DFT results

| Crystal | Space group | System | Method | Remark | log10 diffusivity (m²/s, T = 100 °C) | log10 diffusivity (m²/s, T = 400 °C) | log10 diffusivity (m²/s, T = 800 °C) | Apparent activation energy of the diffusion coefficient at 400 °C [eV] | log₁₀[D₀/(m² s⁻¹)] at 400 °C |
|---|---|---|---|---|---|---|---|---|---|
| Ni2Al3 | P-3m1, no. 164 | nitrogen hopping between interstitial positions, slowest axis ∥ [001] | r²SCAN + harmonic transition-state theory | not checked against measurements; the lowest interstitial has a host atom off its site, which may take a high barrier to reach; in the undisturbed crystal it would dissolve less, bind to vacancies more strongly and perhaps move faster; the barrier within one plane is at rougher settings; one hop wasn't confirmed by a DFT saddle, so a barrier may be higher; reaching this path from the most stable site may cost more | -34.0 | -21.7 | -16.0 | 2.03 | -6.5 |
| MoP | P-6m2, no. 187 | nitrogen hopping between interstitial positions, along the fastest diffusion direction, in the (001) plane | r²SCAN + harmonic transition-state theory | not checked against measurements; most of the impurity would be trapped at vacancies, so a measured diffusivity would be lower | -36.4 | -22.9 | -16.6 | 2.25 | -6.0 |
| Ti2AlN | P63/mmc, no. 194 | oxygen hopping between interstitial positions, slowest axis ∥ [001] | r²SCAN+rVV10 + harmonic transition-state theory on rescaled r²SCAN geometries and vibrations | not checked against measurements; one saddle of the network is mostly a move of host atoms, with an assumed prefactor | -81.6 | -47.6 | -31.8 | 5.65 | -5.3 |